Crystal	Theory	Remark	High-frequency dielectric constant ε∞	εs
amorphous AsSbSe (atomic ratio As:Sb:Se = 23:23:54)	r²SCAN+rVV10	a learned potential made the glass	10.9	21.5
amorphous Ta15.9Ti9.2Al6.7O68.2	r²SCAN+rVV10	a learned potential made the glass	4.24	18.0
amorphous Si–O–N (38.4 at.% Si, 31.4 at.% O and 30.2 at.% N)	r²SCAN+rVV10	a learned potential made the glass	3.06	5.99
amorphous SiAsTe (atomic ratio Si:As:Te = 33:9:58)	r²SCAN+rVV10	a learned potential made the glass	8.93	13.4
amorphous In30.5Mg11.9O57.6	r²SCAN+rVV10	a learned potential made the glass	4.14	14.8
amorphous Y23.9Hf13.4O62.7	r²SCAN+rVV10	a learned potential made the glass	4.06	21.0
amorphous Si76Ba17B7 oxide	r²SCAN+rVV10	a learned potential made the glass	2.34	5.76
amorphous La16.7Nb12.3Ta4.3O66.7	r²SCAN+rVV10	a learned potential made the glass	4.34	23.7